* Cr3Rh7(110) (space group #12), 14.4 Å thick film: DFT-r2SCAN (remark: not the ground state; doubtful: a reported test of magnetic order or of stability may not show what is said of it) max. atomic spin moment ms 3.356 μB
* YTa2N4 (space group Cmcm): BLYP electronic density of states near the Fermi level (within about 0.4 eV) 0.166 states/eV per atom
* CoNi2AgAl4 (space group #123), neutral Co monovacancy, 32-site supercell, all Δμ = 0 relative to the elemental phases: r2SCAN+rVV10 ΔEf 0.9 eV
* V4InAlC2 (space group #187): DFT-r2SCAN formation enthalpy -0.5 eV/atom